Computed values

Within r2SCAN+SOC, ordered Ta0.75Nb0.25S2 (space group P-3m1) (remark: doubtful: it includes the strain energy of another functional's geometry) is found to have a formation energy of -1.20 eV/atom.

MgCdCu4Si2Se8 (space group Pm) was studied in MACE-MPA-0 (machine-learned potential), where its formation energy equals -0.47 eV/atom.